Calculated properties

At the transition-state theory on r2SCAN+rVV10 level, the etch step (*Ge)(*Si)GeF2 + HF(g) + H2O(g) → (*Ge)GeF3 + *SiH + H2O(g) (HF breaking the Ge-Si back bond, with H2O as the proton's relay; once the site has reacted with 1 HF) on Si0.5Ge0.5(100)-(2×1), with one H on each dimer atom (at the Ge that starts bonded to F at 1.75, F at 1.77, Si at 2.39 and Ge at 2.43 Å, whose 2.39 Å bond breaks, 1.22 nm² cell) (remark: this method missed its lab check on barriers; a lower path may exist; one random arrangement of the alloy) shows a base-10 logarithm of the first-order rate constant in s⁻¹ for reaction of the adsorbed reactant at 25 °C of -18.0, a base-10 logarithm of the first-order rate constant in s⁻¹ for reaction of the adsorbed reactant at 250 °C of -5.5 and a base-10 logarithm of the first-order rate constant in s⁻¹ for reaction of the adsorbed reactant at 600 °C of 1.2.
At the transition-state theory on HSE06-D3(BJ)//r2SCAN+rVV10 level, the reaction O-Co(C5H5)* + H2O → O-Co(OH)* + CpH (co-reactant's ligand exchange; following O-H* + CoCp2 → O-Co(C5H5)* + CpH; the grafted Co is bonded to one O and two OH of the surface) on hydroxylated α-Al2O3(0001) surface (15.3 bridging OH nm⁻²) (1.37 nm² cell) (remark: r2SCAN+rVV10 missed its lab check on barriers; a higher saddle may lie on the way; the products lie above the transition state; the reference surface isn't in its lowest form; the reference surface relaxed to a lower form; the surface rearranged as it relaxed) shows a log₁₀ of the first-order rate constant for reaction from the adsorbed state, in s⁻¹, at 300 °C of 2.4 and a log₁₀ of the first-order rate constant for reaction from the adsorbed state, in s⁻¹, at 400 °C of 3.9.
According to transition-state theory on RPBE//r2SCAN+rVV10, the reaction O-H* + O-Zn(OH)* → (O)2Zn* + H2O (condensation; following O-H* + ZnMe2 → O-ZnMe* + CH4 and then O-ZnMe* + H2O → O-Zn(OH)* + CH4; the grafted Zn is bonded to one O and one OH of the surface) on hydroxylated wurtzite ZnO(0001), with 5.6 bridging OH per nm² (1.08 nm² cell) (remark: not checked against measurements; may be largely strain; the polar slab has an unscreened field; the products lie above the transition state) has a log10 of the rate constant in s⁻¹ at 100 °C of -0.4, a log10 of the rate constant in s⁻¹ at 200 °C of 2.3, a log10 of the rate constant in s⁻¹ at 300 °C of 4.0 and a log10 of the rate constant in s⁻¹ at 400 °C of 5.2.
According to transition-state theory on r2SCAN+rVV10, the reaction Ta-N-H* + TaCl5 → Ta-N-TaCl4* + HCl (next cycle's ligand exchange; following N-H* + TaCl5 → N-TaCl4* + HCl and then N-TaCl4* + NH3 → N-TaCl3(NH2)* + HCl and then N-TaCl3(NH2)* + NH3 → N-TaCl2(NH2)2* + HCl and then N-TaCl2(NH2)2* + NH3 → N-TaCl(NH2)3* + HCl and then N-TaCl(NH2)3* + NH3 → N-Ta(NH2)4* + HCl; the grafted Ta is bonded to one NH of the surface) on β-phase Si3N4(0001) at coverages of 6.0 NH2 nm⁻² and 6.0 NH nm⁻² (1.50 nm² cell) (remark: this method missed its lab check on barriers; a lower path may exist; the products lie above the transition state; the saddle may be that of another motion) has a log10 of the first-order rate constant in s⁻¹ for barrier crossing from the adsorbed state at 100 °C of 5.3, a log10 of the first-order rate constant in s⁻¹ for barrier crossing from the adsorbed state at 200 °C of 7.0, a log10 of the first-order rate constant in s⁻¹ for barrier crossing from the adsorbed state at 300 °C of 8.2 and a log10 of the first-order rate constant in s⁻¹ for barrier crossing from the adsorbed state at 400 °C of 9.0.
At the transition-state theory on rev-vdW-DF2//r2SCAN+rVV10 level, the etch step (*Ge)GeF3 + Br(g) → *Ge• + GeBrF3(g) (Br• breaking the last Ge-Ge back bond; once the site has reacted with 2 F2) on (110) surface of germanium with one F atop every top-layer Ge atom (1.36 nm² cell) (remark: r2SCAN+rVV10 missed its lab check on barriers; semilocal DFT tends to lower or remove radicals' barriers) shows a log10 of the first-order rate constant in s⁻¹ for reaction of the adsorbed reactant at 25 °C of 10.0 and a log10 of the first-order rate constant in s⁻¹ for reaction of the adsorbed reactant at 250 °C of 11.0.
At the transition-state theory on HSE06-D3(BJ)//r2SCAN+rVV10 level, the reaction O-SiH3* + MeNH2 → O-SiH2(NHMe)* + H2 (co-reactant's ligand exchange; following O-H* + SiH3(NiPr2) → O-SiH3* + HNiPr2; the grafted Si is bonded to one O of the surface) on (101) face of α-cristobalite (SiO2) bearing 4.9 single silanols (≡Si–OH) per square nanometre (1.63 nm² cell) (remark: r2SCAN+rVV10 missed its lab check on barriers; a higher saddle may lie on the way) shows a log10 of the first-order rate constant in s⁻¹ for barrier crossing from the adsorbed state at 300 °C of -0.5 and a log10 of the first-order rate constant in s⁻¹ for barrier crossing from the adsorbed state at 400 °C of 1.1.
At the transition-state theory on RPBE//r2SCAN+rVV10 level, the reaction SiCl3* + H* → SiCl2* + HCl(g) (elimination from an adsorbed fragment; the group's Cl leaves with the other site's H) at two neighbouring atoms of a step's edge (Si-SiCl3 and Si-H) on Si(001)-(2×1):H surface with SB steps of the nonrebonded type, bare only at the reaction site (4.73 nm² cell) (remark: not checked against measurements; a lower path may exist) shows a log10 of the rate constant in s⁻¹ at 400 °C of -7.5, a log10 of the rate constant in s⁻¹ at 600 °C of -2.5, a log10 of the rate constant in s⁻¹ at 800 °C of 0.6 and a log10 of the rate constant in s⁻¹ at 1000 °C of 2.8.
At the transition-state theory on RPBE//r2SCAN+rVV10 level, the ligand transfer F* + Hacac → acac* + HF, which hands acac to a top Al atom (originally bonded to 3 N and 3 F) on 3/4-ML F-covered AlN(0001) (ML = one F per top Al) (1.33 nm² cell) (remark: r2SCAN+rVV10 missed its lab check on barriers; a bond has opened before the start, over an unknown barrier; the barrier may be largely the molecule's release from another site; the polar slab has an unscreened field; the products lie above the transition state) shows a log10 of the first-order rate constant in s⁻¹ for reaction of the adsorbed reactant at 150 °C of 6.6, a log10 of the first-order rate constant in s⁻¹ for reaction of the adsorbed reactant at 250 °C of 7.8 and a log10 of the first-order rate constant in s⁻¹ for reaction of the adsorbed reactant at 350 °C of 8.6.
According to transition-state theory on rev-vdW-DF2//r2SCAN+rVV10, the reaction O-H* + InMe2(dmp) → O-InMe(dmp)* + CH4 (first ligand exchange; dmp = 3-dimethylaminopropyl) on hydroxylated bixbyite In2O3(111) with 3.4×10¹⁴ cm⁻² bridging OH groups (1.78 nm² cell) (remark: r2SCAN+rVV10 missed its lab check on barriers; a higher saddle may lie on the way) has a log₁₀ of the first-order rate constant for reaction from the adsorbed state, in s⁻¹, at 100 °C of 5.5, a log₁₀ of the first-order rate constant for reaction from the adsorbed state, in s⁻¹, at 200 °C of 7.0, a log₁₀ of the first-order rate constant for reaction from the adsorbed state, in s⁻¹, at 300 °C of 8.0 and a log₁₀ of the first-order rate constant for reaction from the adsorbed state, in s⁻¹, at 400 °C of 8.7.
According to transition-state theory on HSE06-D3(BJ)//r2SCAN+rVV10, the reaction OH* + phenol → OPh* + H2O (surface group's replacement) on hydroxylated hexagonal La2O3(0001) surface with 10.0 OH/nm² (1.20 nm² cell) (remark: not checked against measurements; a barrierless path may exist; a higher saddle may lie on the way; the product isn't quite the equation's; the products lie above the transition state; the saddle covers only a later part of the step) has a log10 of the rate constant in s⁻¹ from an intermediate at 100 °C of 11.4, a log10 of the rate constant in s⁻¹ from an intermediate at 200 °C of 11.6, a log10 of the rate constant in s⁻¹ from an intermediate at 300 °C of 11.7 and a log10 of the rate constant in s⁻¹ from an intermediate at 400 °C of 11.7.